Calculated properties

Compound & System & Method & Remark & Result \\
\hline
Sr-Ti co-doped wurtzite GaN with 4.17% Sr and 4.17% Ti on the cation sites & fully relaxed Ga$_{44}$Sr$_2$Ti$_2$N$_{48}$ supercell, one special quasi-random structure & r2SCAN & the same calculation in HSE06 missed its lab check & calculated band gap (counting any defect levels) 2.06 eV \\
rutile TiO2 & (101) film at -0.5% biaxial strain, space group P21/c & PBEsol & not checked against measurements; its symmetry isn't settled & calculated band gap 1.86 eV \\
Be-doped zinc-blende ZnO (16.7% of cations replaced) & fully relaxed Zn$_{40}$Be$_8$O$_{48}$ supercell, one special quasi-random structure & r2SCAN & the same calculation in HSE06 missed its lab check & calculated band gap (counting any defect levels) 1.70 eV \\
an antiparallel bilayer of PtSe2 in AbC AcB stacking & under a vertical pressure of 4 GPa, sites lettered from the bottom, anions in capitals & rev-vdW-DF2 & not checked against measurements & calculated band gap 0.32 eV \\
Sm-doped monoclinic HfO$_2$ (P21/c) with Sm on 6.25% of cation sites and charge-compensating vacancies on 1.56% of O sites & fully relaxed Hf$_{30}$Sm$_2$O$_{63}$ supercell, one special quasi-random structure & HSE06 & not checked against measurements; 4f levels left out & calculated band gap (counting any defect levels) 5.54 eV \\
Ca-Ta co-doped wurtzite AlN with 25% Ca and 12.5% Ta on the cation sites & 0 GPa, one Al$_{30}$Ca$_{12}$Ta$_6$N$_{48}$ quasirandom supercell, lowest of the unconstrained ferroelectric switching paths found, 48 formula units & HSE06 on r²SCAN+rVV10 geometries & - & calculated band gap (at the transition state) 2.34 eV \\
HfO$_2$ in the tetragonal P42/nmc phase with 6.25% lanthanum and 3.12% molybdenum substitution on the cation sublattice & fully relaxed Hf$_{29}$La$_2$MoO$_{64}$ supercell, one special quasi-random structure & HSE06 on r²SCAN+rVV10 geometries & not checked against measurements; the tetragonal cell is distorted, and is tetragonal only on average & calculated band gap (counting any defect levels) 3.42 eV \\
yttrium- and gallium-doped Pca2_1 Hf$_{0.5}$Zr$_{0.5}$O$_2$ with the two dopants on 6.25% and 6.25% of the cation sites respectively and 3.12% of the O sites vacant for charge compensation & 0 GPa, one Hf$_{14}$Zr$_{14}$Y$_2$Ga$_2$O$_{62}$ quasirandom supercell, spatially uniform +P to −P switching, tetragonal pathway & HSE06 on r²SCAN+rVV10 geometries & the tetragonal structure is distorted & calculated band gap (at the transition state) 4.99 eV \\
wurtzite AlN with Gd on 8.33% of the cation sites & (0001) film at +1% biaxial strain, one quasi-random Al44Gd4N48 cell, uniform polarization reversal through the layered hexagonal structure & HSE06 on r²SCAN+rVV10 geometries & 4f levels left out & calculated band gap (at the transition state) 3.59 eV \\
Ce-doped t-ZrO$_2$ (P42/nmc, 6.25% Ce on cation sites) & in-plane cell vectors of the polar phase's (001) plane scaled by 0% biaxial strain, own orientation of lowest energy, one special quasi-random Zr$_{30}$Ce$_2$O$_{64}$ cell & HSE06 on r²SCAN+rVV10 geometries & not checked against measurements & calculated band gap (counting any defect levels) 4.27 eV \\
Hf$_{0.5}$Zr$_{0.5}$O$_2$ in the tetragonal P42/nmc phase with 6.25% lanthanum and 6.25% tantalum substitution on the cation sublattice & in-plane cell vectors of the polar phase's (001) plane scaled by -2% biaxial strain, own orientation of lowest energy, one special quasi-random Hf$_{14}$Zr$_{14}$La$_2$Ta$_2$O$_{64}$ cell & LDA & not checked against measurements & calculated band gap (counting any defect levels) 3.74 eV \\
5-layer stack of BN in Ab Ca Bc Cb Bc stacking & atomic planes listed from the bottom, A/B/C for anions and a/b/c for cations & HSE06 on r²SCAN+rVV10 geometries & not checked against measurements & calculated band gap 5.54 eV \\